## ordered Na$_{0.5}$Li$_{0.5}$TaS$_2$ (space group P$\bar{3}$m1, No. 164)
PBEsol results
hole mass (harmonic mean over directions): 0.606 m_e
shear modulus (Hill average): 59.78 GPa
Young's modulus (Hill average): 146.5 GPa
elastic constant C11: 200.2 GPa
elastic constant C12: 52.05 GPa

## bismuth telluride chloride (BiTeCl) (space group P6$_3$mc, No. 186), two-dimensional crystal, 1L nanosheet
PBEsol results
hole mass (harmonic mean over directions): 1.276 m_e

## ZnAs$_2$F$_{12}$ (space group P$\bar{1}$, No. 2)
r2SCAN+D3(BJ) results
remark: doubtful
hole mass (harmonic mean over directions): 4.985 m_e

## BaSrBi$_2$O$_5$ (space group Pnma, No. 62)
r2SCAN results
hole mass (harmonic mean over directions): 1.703 m_e
energy of mixing from Sr2Bi2O5 and Ba2Bi2O5 in the Pnma structure: 3.255 meV/atom

## MgSnGe$_2$O$_6$ (space group R3, No. 146)
rVV10 results
hole mass (harmonic mean over directions): 0.637 m_e
shear modulus (Hill average): 41.84 GPa
Young's modulus (Hill average): 103.1 GPa
elastic constant C11: 233.7 GPa
elastic constant C12: 77.62 GPa
elastic constant C13: 14.96 GPa

## Cs$_2$RbAg$_3$As$_2$ (space group R$\bar{3}$m, No. 166)
WC results
hole mass (harmonic mean over directions): 0.981 m_e
energy of mixing from Cs3Ag3As2 and Rb3Ag3As2 in the R-3m structure: 20.22 meV/atom

## Cs$_2$Ga$_2$P$_2$O (space group C2/m, No. 12)
r2SCAN results
hole mass (harmonic mean over directions): 1.716 m_e
shear modulus (Hill average): 23.16 GPa
Young's modulus (Hill average): 56.70 GPa
Poisson's ratio (Hill average): 0.224
longitudinal speed of sound in a polycrystal: 3.779 km/s
transverse speed of sound in a polycrystal: 2.253 km/s

## Mg6SeSTe4 (space group Cm)
LAK results
hole mass (harmonic mean over directions): 0.740 m_e

## AgZnGaTe$_3$ (space group P1, No. 1)
HSE06 results
remark: doubtful
hole mass (harmonic mean over directions): 0.232 m_e

## Rb$_4$Cd$_4$O$_2$SeS$_3$ (space group P1, No. 1)
r2SCAN results
hole mass (harmonic mean over directions): 0.819 m_e
energy of mixing from Rb2Cd2OSe2 and Rb2Cd2OS2 in the C2/m structure: 1.699 meV/atom

## YAl$_3$N$_4$ (space group Pm$\bar{3}$m, No. 221)
r2SCAN results
hole mass (harmonic mean over directions): 0.438 m_e

## Rb$_2$PdCl$_3$I (space group Amm2, No. 38)
r2SCAN results
remark: doubtful
hole mass (harmonic mean over directions): 2.035 m_e

## Sr$_2$YSbO$_6$ (space group R$\bar{3}$, No. 148)
r2SCAN+D3(BJ)-ATM results
hole mass (harmonic mean over directions): 3.206 m_e

## K$_2$Sr$_2$Ge$_2$O$_7$ (space group P$\bar{3}$, No. 147)
PBEsol results
remark: doubtful
hole mass (harmonic mean over directions): 3.979 m_e

## silicon carbide (SiC) (space group R3m, No. 160), two-dimensional crystal, 3-layer slab
r2SCAN+rVV10 results
hole mass (harmonic mean over directions): 1.009 m_e

## InGaSe3 (space group Cmc21), sheet, 1 layer
r2SCAN+rVV10 results
hole mass (harmonic mean over directions): 0.530 m_e